First-principles data

1. Mg2NiBr6 in No. 12, ultrathin sheet, 1L: LDA (VWN) net magnetic moment 0.22 μB/atom
2. MgCd2Cl6 in No. 12, ultrathin sheet, 1L: LDA ionization energy 8.11 eV
3. WPd6Zn in No. 123, neutral tungsten antisite on the zinc site (W_Zn), simulation box of 32 atoms: BLYP density of states within about 0.4 eV of the Fermi level 0.778 states/eV per atom
4. TiRh3 in Pm-3m, In substituting for Ti, 1 in 8: HSE substitution energy 2.03 eV
5. Zr3Mn3Ir3Si2Ge in No. 44: r²SCAN formation energy -0.47 eV/atom
6. Nb6MoSn in Pm-3, Pb substituting for Sn, 1 in 4: PET-OMAD-S (machine-learned potential) substitution energy 1.22 eV
7. Sr2Ni3(10-10) surface in No. 164, 10.5 Å slab: vdW-DF-cx density of states within about 0.2 eV of the Fermi level 1.225 states/eV per atom
8. Cs2PtF4Cl2 in No. 139: PET-MAD-S 1.6+D3(BJ) (machine-learned potential) volume 22.1 Å³/atom
9. Mg3Pd3Ga2(001) surface in No. 63, 19.6 Å slab: HSE calculated band gap 0.00 eV
10. Sn2MnTe4(100) surface in No. 12, 6.8 Å slab: GGA-PBEsol surface energy 0.36 J/m2
11. ordered Ba0.5Sr0.5MgBi2(100) surface in No. 107, 4.6 Å slab: SOGGA electron affinity 3.76 eV
12. GaSb: DD-r2SCANH calculated widest gap near the Fermi level 0.697 eV, calculated gap between filled and empty levels 0.697 eV; vs experimental value: band gap = 0.72 eV (sphalerite, at Γ)
13. Zr2TaRh in No. 123, tin atom occupying a tantalum lattice site (Sn_Ta), 1/8 substitution: r²SCAN lattice constant a 3.288 Å, lattice constant c 7.032 Å, mean distance from the doped site to its 14 nearest neighbours 3.166 Å, change in volume per atom 0.331 %
14. FeAlSi in I4mm, Pb substituting for Al, 1 in 9: PBEsol+DMFT largest lasting moment of a d shell in the paramagnet 0.794 μB, largest instantaneous moment of a d shell 1.764 μB
15. MgScNb2N4 in No. 10, oxygen atom occupying a nitrogen lattice site (O_N) (next to 2 Mg, 3 Nb and 1 Sc), 1/16 substitution: GGA-PBEsol (remark: doubtful: the cells may differ in a second way, such as a distortion that only some of them made, so their differences needn't come from the stated change) substitution energy -2.39 eV
16. La2RuFeSi4 in Amm2, (010) surface, 6.3 Å film: r²SCAN (remark: doubtful) work function 3.87 eV
17. Ga4BAs5 in No. 160, neutral gallium antisite on the boron site (Ga_B), simulation box of 70 atoms: r²SCAN mean outward shift of the defect site's first shell of neighbours 0.252 Å, largest shift of a host atom 0.255 Å
18. PdAu(100) surface in No. 51, 11.7 Å slab: EAM (force field) surface energy 1.20 J/m2
19. CaLa2Pd(100) surface in No. 62, 11.1 Å slab: HSE calculated band gap 0.00 eV
20. rhombohedral perovskite LaAlO3: GGA-PBEsol formation energy -3.45 eV/atom; vs experimental value: formation enthalpy = -3588 kJ/mol for La2Al2O6 (298 K)
21. Pb3SSe2 in No. 11: HSE volume 28.4 Å³/atom
22. MnPdTe4, film, in (010) orientation,, ~8 Å slab cut parallel to {11-20} of the hexagonal parent structure, with Ni occupying the outermost Mn sites: r²SCAN work function 4.80 eV
23. Ca2PtAuN in No. 123, carbon atom occupying a nitrogen lattice site (C_N), 1/8 substitution: r²SCAN substitution energy 0.70 eV
24. ordered Ge0.5Si0.5O2(010) surface in No. 65, 6.1 Å slab: GGA-PBEsol surface energy 0.91 J/m2
25. AuAl in No. 63, indium atom occupying an aluminum lattice site (In_Al), 1/12 substitution: LDA (remark: doubtful) density of states within about 0.4 eV of the Fermi level 0.264 states/eV per atom
26. Sc4ZrRh(110) surface in No. 12, 9.4 Å slab: r²SCAN mean distance to the nearest neighbour 2.738 Å, distance between the film's outermost nuclei 8.626 Å, shortest distance between two atoms 2.550 Å
27. TiS3, neutral sulfur antisite on the titanium site (S_Ti) in a sheet, simulation box of 32 atoms: TASK (remark: doubtful) electron affinity 4.86 eV
28. BaMgO2 in No. 62: HSE calculated smallest direct gap 4.854 eV
29. BaGa5, film, in (10-10) orientation,, around 8 angstroms thick, outermost gallium swapped out for gold: r²SCAN work function 3.84 eV
30. ZrTaC in C2/m, (110) surface, 6.1 Å film: HSE density of states within about 0.2 eV of the Fermi level 0.638 states/eV per atom
31. Fe3Si in No. 225: GGA-PBEsol density of states within about 0.4 eV of the Fermi level 0.930 states/eV per atom, spin polarisation near the Fermi level 20.70 %, largest spin moment on one atom 2.482 μB; vs experimental value: ordered moment = 2.3 μB (D03, for Fe, B site, approximate, neutron diffraction)
32. CaLaNiCu in Amm2, (110) surface, 5.7 Å film: r²SCAN work function 2.46 eV